formula & system & theory & remark & result \\
\hline
amorphous Ta2O5 with 4.7×10¹⁴ OH/cm² & reaction AcOH* → AcOH at a full inhibitor layer of acetic acid (bound by AcOH + OH* → C2H3O2* + H2O; 3.9 per nm²), 1.27 nm² cell & optB88-vdW//r2SCAN+rVV10 & r2SCAN+rVV10 missed its lab check on layers' densities and losses; one patch of a glass that a learned potential made; the slab has a lower form & reaction energy excluding product desorption 0.35 eV; E_rxn, separated final state 0.95 eV; energy required to desorb the gaseous product 0.60 eV \\
AlN(0001) with 75% of the top-layer Al atoms terminated by OH and 25% by H2O & etch step *Al + *OH + HF(g) + HF(g) → *Al-F + HF(g) + H2O(g) (HF turning OH into H2O, with a second HF as the proton's relay), 1.00 nm² cell & rev-vdW-DF2//r2SCAN+rVV10 & not checked against measurements; the polar slab has an unscreened field; the surface is metastable, as it has a lower form & overall reaction energy at the best site identified (reactants and products both separated) -0.49 eV \\
the reaction CH3CH2I* → CH2CH2I* + H* on Ru(0001) precovered with 5.9 CH3 per nm² & 1.02 nm² cell & r2SCAN+rVV10//rev-vdW-DF2 & not checked against measurements; an adsorbed state may be short-lived & Δ_rE for separately adsorbed species 0.14 eV \\
the reaction acac* + HCOOH* → Hacac* + HCOO* on Co(0001) & Hacac: acetylacetone (enol), acac: acetylacetonate & optB88-vdW//rev-vdW-DF2 & not checked against measurements & Δ_rE for separately adsorbed species -0.19 eV \\
surface reaction SiH_ad → H_ad + Si_ad on Mo(110) in the presence of 10.7 preadsorbed O per nm² & 1.12 nm² cell & r2SCAN+rVV10//rev-vdW-DF2 & not checked against measurements; the layer rearranges into a lower form than its reference; the layer has a lower arrangement that the search missed & Δ_rE for separately adsorbed species 0.12 eV \\
ring opening of cyclic C6* to a C6* chain on the Rh(111) surface & chain-C6: a chain of bare carbon atoms, ring-C6: a ring of bare carbon atoms & r2SCAN+rVV10//rev-vdW-DF2 & not checked against measurements; the slab's lower magnetic state isn't used & Δ_rE for separately adsorbed species -0.38 eV \\
the reaction PH* → H* + P* on Si-terminated CoSi2(111) & - & RPBE//rev-vdW-DF2 & not checked against measurements & Δ_rE for separately adsorbed species -0.09 eV \\
TiN(111), with a full layer of O in the places of the next N, and H on one O in three & etch step *Ti + *OH + HCl(g) → *Ti-Cl + H2O(g) (HCl turning OH into H2O), 0.93 nm² cell & rev-vdW-DF2//r2SCAN+rVV10 & not checked against measurements; a surface atom is also pulled from its site & reaction energy at infinite separation of both reactants and products 2.08 eV; E(adsorbed products) − E(separated reactants) 1.25 eV \\
AlH(CH3)Br(ads) → AlHBr(ads) + CH3(ads) on mixed-terminated (Al/Sc) Al3Sc(111) & - & r2SCAN+rVV10//rev-vdW-DF2 & this method puts whole depositions too far uphill & Δ_rE for separately adsorbed species 0.14 eV \\
the reaction CH2* → CH* + H* on Al-terminated Al3Ta(110) & - & rev-vdW-DF2 & not checked against measurements & Δ_rE for separately adsorbed species 0.64 eV \\
TiSi(210) surface reaction CH3I* → CH3* + I* (Si-terminated slab, cell edges b < c < a) & - & optB88-vdW//rev-vdW-DF2 & not checked against measurements & Δ_rE for separately adsorbed species -0.87 eV \\
MoSi2(10-11) surface reaction SiF2N(CH3)2* → SiFN(CH3)2* + F* (hexagonal crystal structure, Si-terminated slab) & - & optB88-vdW//rev-vdW-DF2 & not checked against measurements & Δ_rE for separately adsorbed species 0.14 eV \\